{"compound": "a-In-Zn-O (cation ratio In:Zn = 5:1)", "system": "In atom (bonded to 6 O; to 5 O without the defect; 3.65 Å from the defect) at an O vacancy (charge +2; the missing O was bonded to 4 In; nearest metals In at 1.8 Å, In at 2.4 Å, In at 2.9 Å, In at 3.0 Å and Zn at 3.2 Å)", "method": "HSE06 on r2SCAN geometries", "remark": "such values missed their lab check, which had only other elements; a learned potential made the glass", "¹¹⁵In nuclear quadrupole coupling constant (C_Q) [MHz]": -267}
{"compound": "a-In-Zn-O (cation ratio In:Zn = 1:2)", "system": "In atom (bonded to 4 O; to 5 O without the defect; 3.12 Å from the defect) at interstitial H (charge -1; as a hydroxyl; nearest metals Zn at 2.3 Å, In at 2.4 Å, Zn at 2.5 Å, Zn at 2.6 Å and In at 3.1 Å)", "method": "LAK on r2SCAN geometries", "remark": "such values missed their lab check, which had only other elements; a learned potential made the glass; it may ionize in a larger cell; metals trap two of the electrons, and in HSE06 such forms are almost never as stable as charge +1; includes a lasting rearrangement of the glass", "¹¹⁵In nuclear quadrupole coupling constant (C_Q) [MHz]": 191}
{"compound": "a-In-Ga-O (cation ratio In:Ga = 2:1)", "system": "In atom (neighbours O at 2.12, 2.12, 2.17, 2.18 and 2.44 Å; H at 1.93 Å; nearest metal Ga at 3.06 Å; 1.93 Å from the defect) at interstitial H (charge -1; as H on metal; nearest metals In at 1.9 Å, In at 1.9 Å, Ga at 2.3 Å, In at 3.2 Å and Ga at 3.3 Å)", "method": "r2SCAN meta-GGA", "remark": "such values missed their lab check, which had only other elements; a learned potential made the glass; usually not the lowest form at this charge", "¹¹⁵In nuclear quadrupole coupling constant (C_Q) [MHz]": 207, "η (EFG)": 0.73}
{"compound": "a-In–Ga–Zn–O with cation ratio In:Ga:Zn = 10:1:1", "system": "In atom (bonded to 5 O; to 6 O without the defect; 3.85 Å from the defect) at an O vacancy holding two H (charge +2; as one H on metal and a hydroxyl; the missing O was bonded to 3 In and 1 Ga; nearest metals Ga at 1.8 Å, In at 2.2 Å, In at 2.5 Å, In at 2.8 Å and In at 3.6 Å)", "method": "LAK on r2SCAN geometries", "remark": "such values missed their lab check, which had only other elements; a learned potential made the glass; includes a lasting rearrangement of the glass; the sign means little, as η is near 1", "¹¹⁵In nuclear quadrupole coupling constant (C_Q) [MHz]": 248}
{"compound": "a-In–Ga–Zn–O with cation ratio In:Ga:Zn = 2:3:1", "system": "In atom (bonded to 5 O at 2.10 to 2.20 Å), defect-free, quenched sample 7", "method": "LAK on r2SCAN geometries", "remark": "such values missed their lab check, which had only other elements; a learned potential made the glass", "¹¹⁵In nuclear quadrupole coupling constant (C_Q) [MHz]": 199}
{"compound": "amorphous In-Ga-Zn oxide (In:Ga:Zn = 3:2:1)", "system": "In atom (bonded to 5 O at 2.11 to 2.21 Å), defect-free, quenched sample 6", "method": "LAK on r2SCAN geometries", "remark": "such values missed their lab check, which had only other elements; a learned potential made the glass; the sign means little, as η is near 1", "¹¹⁵In nuclear quadrupole coupling constant (C_Q) [MHz]": -143}
{"compound": "a-In-Ga-O (cation ratio In:Ga = 3:1)", "system": "In atom (bonded to 6 O; 3.86 Å from the defect) at an O vacancy with one H 2.3 Å away (charge -1; as H on metal; the missing O was bonded to 3 In; the metals nearest to the vacant site are In at 1.3 Å, In at 2.0 Å, In at 2.5 Å, In at 3.7 Å and In at 3.8 Å)", "method": "LAK on r2SCAN geometries", "remark": "such values missed their lab check, which had only other elements; a learned potential made the glass; the structure isn't a minimum in HSE06; it may ionize in a larger cell; metals trap two of the electrons, and in HSE06 such forms are almost never as stable as charge +1", "¹¹⁵In nuclear quadrupole coupling constant (C_Q) [MHz]": 133}
{"compound": "amorphous In-Ga-Zn oxide (In:Ga:Zn = 4:1:1)", "system": "In atom (bonded to 4 O; to 5 O without the defect; 2.48 Å from the defect) at an O vacancy holding two H (charge +2; as one H on metal and a hydroxyl; the missing O was bonded to 4 In; nearest metals In at 2.1 Å, In at 2.3 Å, In at 2.5 Å, In at 2.6 Å and Ga at 3.3 Å)", "method": "r2SCAN meta-GGA", "remark": "such values missed their lab check, which had only other elements; a learned potential made the glass", "¹¹⁵In nuclear quadrupole coupling constant (C_Q) [MHz]": -274, "η (EFG)": 0.68}
{"compound": "a-In-Zn-O (cation ratio In:Zn = 2:1)", "system": "In atom (bonded to 6 O; to 5 O without the defect; 3.61 Å from the defect) at an O vacancy (charge 0; the missing O was bonded to 3 In and 1 Zn; nearest metals In at 1.2 Å, In at 2.2 Å, In at 2.4 Å, Zn at 2.6 Å and In at 3.6 Å)", "method": "r2SCAN meta-GGA", "remark": "such values missed their lab check, which had only other elements; a learned potential made the glass; it may ionize in a larger cell", "¹¹⁵In nuclear quadrupole coupling constant (C_Q) [MHz]": 135, "η (EFG)": 0.67}
{"compound": "non-crystalline In2O3", "system": "In atom (neighbours O at 2.07, 2.18, 2.18, 2.29 and 2.31 Å; H at 1.91 Å; nearest metal In at 3.16 Å; 1.91 Å from the defect) at an O vacancy holding two H (charge 0; as two H on metals; the missing O was bonded to 4 In; nearest metals In at 2.1 Å, In at 2.2 Å, In at 2.4 Å, In at 2.9 Å and In at 3.9 Å)", "method": "r2SCAN meta-GGA", "remark": "such values missed their lab check, which had only other elements; a learned potential made the glass", "¹¹⁵In nuclear quadrupole coupling constant (C_Q) [MHz]": -225, "η (EFG)": 0.88}
{"compound": "a-In–Ga–Zn–O with cation ratio In:Ga:Zn = 1:4:1", "system": "In atom (bonded to 5 O; to 4 O without the defect; 2.76 Å from the defect) at an O vacancy holding two H (charge +2; as one H on metal and a hydroxyl; the missing O was bonded to 1 In, 1 Ga and 1 Zn; nearest metals Ga at 2.0 Å, In at 2.2 Å, Zn at 2.2 Å, Ga at 3.2 Å and Ga at 3.8 Å)", "method": "r2SCAN meta-GGA", "remark": "such values missed their lab check, which had only other elements; a learned potential made the glass", "¹¹⁵In nuclear quadrupole coupling constant (C_Q) [MHz]": 190, "η (EFG)": 0.66}
{"compound": "amorphous InGaZnO4 of low density (5.24 g/cm³)", "system": "In atom (bonded to 4 O; 2.64 Å from the defect) at an O vacancy holding two H (charge 0; as two H on metals; the missing O was bonded to 1 In, 1 Ga and 1 Zn; nearest metals Ga at 1.7 Å, Zn at 2.0 Å, In at 2.6 Å, Zn at 3.0 Å and In at 3.6 Å)", "method": "HSE06 on r2SCAN geometries", "remark": "such values missed their lab check, which had only other elements; a learned potential made the glass; includes a lasting rearrangement of the glass", "¹¹⁵In nuclear quadrupole coupling constant (C_Q) [MHz]": 445}
{"compound": "amorphous In-Ga oxide (In:Ga = 1:1)", "system": "In atom (bonded to 6 O; 3.10 Å from the defect) at an O vacancy holding two H (charge 0; as two H on metals; the missing O was bonded to 2 In and 1 Ga; nearest metals Ga at 1.7 Å, In at 2.2 Å, In at 2.2 Å, In at 3.6 Å and Ga at 3.7 Å)", "method": "r2SCAN meta-GGA", "remark": "such values missed their lab check, which had only other elements; a learned potential made the glass", "¹¹⁵In nuclear quadrupole coupling constant (C_Q) [MHz]": 204, "η (EFG)": 0.61}
{"compound": "a-In-Ga-O (cation ratio In:Ga = 1:2)", "system": "In atom (bonded to 5 O; 2.97 Å from the defect) at an O vacancy holding two H (charge +2; as one H on metal and a hydroxyl; the missing O was bonded to 2 In and 1 Ga; nearest metals Ga at 1.9 Å, In at 2.3 Å, In at 2.4 Å, In at 3.4 Å and Ga at 3.5 Å)", "method": "LAK on r2SCAN geometries", "remark": "such values missed their lab check, which had only other elements; a learned potential made the glass; includes a lasting rearrangement of the glass", "¹¹⁵In nuclear quadrupole coupling constant (C_Q) [MHz]": 286}
{"compound": "a-In–Ga–Zn–O with cation ratio In:Ga:Zn = 5:1:6", "system": "In atom (bonded to 5 O; 3.78 Å from the defect) at an O vacancy holding one H (charge -1; as H on metal; the missing O was bonded to 4 Zn; nearest metals Zn at 1.8 Å, Zn at 1.9 Å, Zn at 2.1 Å, Zn at 2.1 Å and Ga at 3.5 Å)", "method": "r2SCAN meta-GGA", "remark": "such values missed their lab check, which had only other elements; a learned potential made the glass; it may ionize in a larger cell; metals trap two of the electrons, and in HSE06 such forms are almost never as stable as charge +1", "¹¹⁵In nuclear quadrupole coupling constant (C_Q) [MHz]": -239, "η (EFG)": 0.56}
{"compound": "amorphous In-Zn oxide (In:Zn = 1:1)", "system": "In atom (bonded to 5 O; 3.43 Å from the defect) at an O vacancy with one H 2.3 Å away (charge -1; as H on metal; the missing O was bonded to 1 In and 3 Zn; the metals nearest to the vacant site are In at 1.5 Å, Zn at 1.7 Å, Zn at 1.9 Å, Zn at 2.4 Å and Zn at 3.4 Å)", "method": "r2SCAN meta-GGA", "remark": "such values missed their lab check, which had only other elements; a learned potential made the glass; it may ionize in a larger cell; metals trap two of the electrons, and in HSE06 such forms are almost never as stable as charge +1", "¹¹⁵In nuclear quadrupole coupling constant (C_Q) [MHz]": 365, "η (EFG)": 0.45}